Simulation summary

Sc2Ge2Se5 (space group P-3m1) by rev-vdW-DF2 => formation energy -1.04 eV per atom
In4Sb3As (space group P-43m) by PBE => formation energy -0.15 eV per atom
sodium silver copper iodide (NaAg2CuI4) (space group P-42m) by r2SCAN => formation energy -0.65 eV per atom
In3Al2PAs4 (space group R3m) by SCAN (remark: doubtful: it includes the strain energy of another functional's geometry) => formation energy -0.40 eV per atom
In2Te3 (space group R-3m), sheet, 1 layer by PET-OMat-S (machine-learned potential) (remark: doubtful: it includes the strain energy of another functional's geometry) => formation energy -0.24 eV per atom
CdSnAsP (space group I212121) by PBEsol => formation energy -0.08 eV per atom
VNbO5 (space group Pmc21) by TPSS (remark: doubtful: it includes the strain energy of another functional's geometry) => formation energy -2.39 eV per atom
GaB3As4 (space group P-43m) by PBE => formation energy 0.09 eV per atom
intermetallic TiCo5 (space group R32) by PET-OMat-S (machine-learned potential) => formation energy -0.11 eV per atom
PdPtSe2S2 (space group P-1) by r2SCAN (remark: doubtful: it includes the strain energy of another functional's geometry) => formation energy -0.34 eV per atom
LaSbTe (space group P4/nmm) by PBE => formation energy -1.28 eV per atom
vanadium manganese cobalt antimonide (V2MnCoSb2) (space group R3m) by PET-OMat-S (machine-learned potential) => formation energy -0.16 eV per atom
sodium cadmium chloride (Na2CdCl4) (space group Pbam) by PW91 (remark: doubtful: it includes the strain energy of another functional's geometry) => formation energy -1.55 eV per atom
lanthanum aluminum gallium oxide (La4AlGa3O12) (space group R-3) by MACE-MPA-0 (machine-learned potential) => formation energy -2.99 eV per atom
strontium hafnium titanium oxide (Sr2HfTiO6) (space group Fm-3m) by PBEsol => formation energy -3.37 eV per atom
ScSbSeTe2 (space group R3m), free-standing 2D crystal, layer count 1 by PET-OMat-S (machine-learned potential) (remark: doubtful: it includes the strain energy of another functional's geometry) => formation energy -0.73 eV per atom
Bi4Sb2Te9 (space group C2/m), free-standing 2D crystal, layer count 1 by PET-OMAD-S+D3(BJ) (machine-learned potential) => formation energy -0.04 eV per atom
Ag2Cr3SeS5Te (space group P3) by r2SCAN (remark: doubtful: it includes the strain energy of another functional's geometry) => formation energy -0.41 eV per atom
In4ScAlAs4N2 (space group P3m1) by r2SCAN => formation energy -0.37 eV per atom
indium aluminum gallium sulfide (In2AlGaS6) (space group R3) by LDA => formation energy -0.82 eV per atom
Mo2WS3Se3, free-standing 2D crystal by r2SCAN (remark: doubtful: it includes the strain energy of another functional's geometry) => formation energy -0.80 eV per atom
SiGe3O8 (space group P1) by MACE-MPA-0 (machine-learned potential) => formation energy -2.05 eV per atom
ruthenium cobalt silicide (RuCoSi2) (space group P21) by PBE => formation energy -0.58 eV per atom
aluminum indium oxide (AlInO3) (space group R3c) by LDA => formation energy -2.67 eV per atom
LaYO3 (space group C2/m) by TPSS (remark: doubtful: it includes the strain energy of another functional's geometry) => formation energy -3.52 eV per atom
hafnium titanium silicide (HfTiSi2) (space group P21/m) by optB86b-vdW (remark: doubtful: it includes the strain energy of another functional's geometry) => formation energy -0.78 eV per atom
Pb3Si3N8 (space group C2) by PBE (remark: doubtful: it includes the strain energy of another functional's geometry) => formation energy 0.21 eV per atom
Nb2CN (space group Imm2) by PBEsol (remark: doubtful: it includes the strain energy of another functional's geometry) => formation energy -0.94 eV per atom
MgGe2O5 (space group Cmcm) by PBE => formation energy -1.85 eV per atom
Ag6BiSbSe6 (space group R3) by PW91 (remark: doubtful: it includes the strain energy of another functional's geometry) => formation energy -0.15 eV per atom
HfZrNb2O8 (space group I-42m) by r2SCAN (remark: doubtful: it includes the strain energy of another functional's geometry) => formation energy -3.20 eV per atom
monocalcium silicate (space group R-3c) by PBE => formation energy -2.75 eV per atom [measured: CaSiO3 (wollastonite, P-1): formation enthalpy -1630 kJ/mol (298 K, derived from reaction equilibria, phase equilibrium experiments)]